## B33 ZrNi [Cmcm]
revPBE results
longitudinal sound velocity: 4.98 km/s
v_T: 2.22 km/s
Debye temperature θ_D: 284 K
experiment: Debye temperature 270 K (CrB type)